Simulation summary

Q: What does optB86b-vdW give for Nb₂Ta₂CN (space group P3m1, trigonal) ((0001)-plane biaxial strain: -2%)?
A: The average volume per atom is 13.4 A^3/atom.

Task: estimate the DD-RSH-CAM result for cubic SnCa₂.
Answer: theoretical lowest direct bandgap 1.142 eV
In experiments on SnCa2 (Pnma), the band gap is 0.9 eV (298 K).

Task: estimate the r2SCAN result for AlRu₂Sc₃ (space group P4/mmm, tetragonal).
Answer: formation enthalpy -0.64 eV/atom

Q: What does HSE06@PBE give for Mg₂CaSb₂ (space group P-3m1, trigonal) ((0001)-plane biaxial strain: +2%)?
A: The theoretical lowest direct bandgap is 1.560 eV.

Task: estimate the optB86b-vdW result for Te₄AsP₃Se₂ (space group Cm, monoclinic).
Answer: average volume per atom 24.9 A^3/atom

Task: estimate the rVV10 result for ordered In₀.₅Ga₀.₅Te₀.₂₅Se₀.₂₅S₀.₅ (space group Cm, monoclinic).
Answer: formation enthalpy -0.51 eV/atom

Task: estimate the r²SCAN+rVV10 result for CuLiNi₄ (space group P2/m, monoclinic).
Answer: DOS within ~0.4 eV of EF 0.869 states/eV per atom, spin polarisation in the vicinity of the Fermi level -64.13 %, maximum site-projected spin moment 0.673 μ_B and energy relative to the composition-weighted average of Ni₂Cu and Ni₂Li in their P-3m1 forms -23.01 meV/atom

Q: What does r²SCAN+SOC give for Ag₃ZnCa₆Ba₂ (space group I4mm, tetragonal)?
A: The DOS within ~0.4 eV of EF is 0.827 states/eV per atom.

Q: What does HSE06 give for GaW₂Ta (space group P4/mmm, tetragonal)?
A: The average volume per atom is 16.1 A^3/atom.

Task: estimate the PBEsol result for AlMn₂Mo (space group Fm-3m, cubic) ((001)-plane biaxial strain: -1.5%).
Answer: net magnetic moment μ 0.25 Bohr magnetons per atom

Q: What does LDA (VWN) give for InMgLiO₃ (space group Imm2, orthorhombic)?
A: The theoretical lowest direct bandgap is 2.813 eV.

Task: estimate the MACE-MPA-0 (machine-learned potential) result for PtWZr₆ (space group I4/mmm, tetragonal).
Answer: shear modulus (VRH average) 41.31 GPa, Young's modulus E in the Hill approximation 111.8 GPa, stiffness matrix element C11 181.6 GPa, stiffness matrix element C12 105.3 GPa, stiffness matrix element C13 111.5 GPa and stiffness matrix element C33 137.8 GPa